crystal	space group	system	theory	remark	result
Li2Mg2Hf3N6	R-3m	-	r2SCAN	-	average volume per atom 10.7 Å³ per atom
Ag2CdGeTeSe3	Cm	-	r2SCAN+rVV10	-	ΔHf -0.29 eV per atom
Zn7Ge(SH)12Cl4	C2	-	HSE06	-	calculated Eg 4.40 eV
Mo2Zn3Ge	P4132	-	r2SCAN	-	magnetic moment 0.00 μB/atom
Ag6VCl8	Fm-3m	-	r2SCAN+rVV10	-	mass density 4.97 g/cc; energy above the convex hull of competing phases 23 meV/atom; cohesive energy 3.17 eV per atom
LaTaC2	R-3m	-	r2SCAN+rVV10	-	bulk modulus B0 192 GPa
B20 RuGe	P213	-	r2SCAN	-	ΔHf -0.26 eV per atom
GdGe26Si26Sb	R3m	-	r2SCAN	-	mass density 4.10 g/cc; energy above the convex hull of competing phases 92 meV/atom; cohesive energy 4.20 eV per atom
AgPt2Se3	P-3m1	-	r2SCAN	-	electronic part of the relative permittivity at the r²SCAN level 26.59
Sc3Co4Sn	R-3m	-	PBEsol	the magnetic order is undecided	magnetic moment 0.12 μB/atom
LiCaAlP2	P2/m	-	HSE06	-	calculated minimum direct energy gap 1.62 eV
Tb5Ag2Sb	Pna21	(010) surface	r2SCAN+rVV10	-	work function φ 2.87 eV
La5Th3Ge6(1-11)	P1	-	r2SCAN	-	surface energy γ 1.06 J/m²
GaSiHS	Pnma	-	a search for surface states (r2SCAN)	-	calculated total extent of surface states into the band gap 1.03 eV; calculated in-gap extent of occupied surface states above the bulk VBM 0.82 eV; calculated band gap narrowing due to unoccupied surface states 0.21 eV
AuGaO2	R-3m	-	r2SCAN	-	ΔHf -1.33 eV per atom
InAsO4	Cmcm	-	r2SCAN	-	average volume per atom 13.1 Å³ per atom